Calculated properties

compound & space group & functional & hole conductivity effective mass (directional harmonic mean) [m_e] \\
\hline
BaMgH2O2At2 & Cm & LDA & 0.757 \\